First-principles data

Calculations on orthorhombic MgTe in Pmmn (at T = 300 K) with r2SCAN+rVV10 yield a frequency below which heat is carried (50%) of 36 cm-1 and a frequency below which heat is carried (90%) of 90 cm-1. With r²SCAN, we obtain for Mg2Sn3O8 in P63mc (at 300 K) a frequency below which heat is carried (50%) of 65 cm-1 and a frequency below which heat is carried (90%) of 156 cm-1. With r2SCAN+U, we obtain for trigonal NiMgCaF6 in P-31c (at T = 600 K) a frequency below which heat is carried (50%) of 71 cm-1 and a frequency below which heat is carried (90%) of 213 cm-1. With r2SCAN+rVV10, we obtain for tetragonal SrSe2 in I4/mcm (at T = 300 K) a frequency below which heat is carried (50%) of 61 cm-1 and a frequency below which heat is carried (90%) of 115 cm-1.